Computed values

formula & case & method & average hole effective mass (HSE06, no SOC) [m₀] \\
\hline
rhodium sesquioxide(II) & carriers: holes & HSE06 without spin-orbit coupling, averaged at 300 K, over all directions & 2.83 \\